DFT results

| formula | symmetry | system | method | specific surface energy [J m-2] |
|---|---|---|---|---|
| NiAuSn2 | P-3m1 | (10-11) surface, no spin | DFT-LDA | 1.3 |
| Y$_{5}$Sn$_{3}$ (11$\bar{2}$2) | P6$_{3}$/mcm | - | r²SCAN | 1.1 |